[PBEsol] CdSnHg2Se4 [Pmmm], -4.5% biaxial strain in the (001) plane: calculated energy band gap = 0.00 eV
[LDA] rhombohedral TlSbPF [No. 160] (remark: doubtful: it includes the strain energy of another functional's geometry): ΔHf = -0.74 eV/atom
[r²SCAN] monoclinic WNb2VO8 [No. 6]: DOS near EF (about ±0.4 eV) = 0.379 states/eV per atom, spin polarization near the Fermi level = 29.41 %, maximum site-projected spin moment = 1.419 μB
[PET-MAD-S 1.6 (machine-learned potential)] orthorhombic SnMoO4F2 [No. 47], under an applied pressure of 2 GPa: mean atomic volume = 14.9 Å³/atom